| Formula | Space group | System | Functional | Result |
|---|---|---|---|---|
| InGa4Al3N8 | Cm, monoclinic | neutral Al vacancy defect (site 2 of 3), cell size N_atoms = 32 | r2SCAN meta-GGA | total magnetic moment per cell 3 μ_B; maximum site-projected spin moment 0.644 μ_B |
| Th2Pd2In(100) slab | P4/mbm, tetragonal | 15.6 Å thin film | r²SCAN+D3(BJ)-ATM+SOC | workfunction 3.2 eV |
| Ti2Sn2S5Se3 | Cm, monoclinic | N replacing S (site 3 of 4), 1-in-10 replacement | r2SCAN meta-GGA | substitution energy E_sub 2.1 eV |
| Ti2Cr | I4/mmm | (101) surface, 8.7 Å film | GGA-PBEsol | workfunction 3.5 eV |